DFT results

When the (1 0 0) surface of Mg2Cd2HgTe5 (space group Imm2, #44) (9.2 Å film) is calculated with r²SCAN, the EA is 3.66 eV.